Calculated properties

KRhBr6 (R-3) by BEEF-vdW -> E_form -0.74 eV per atom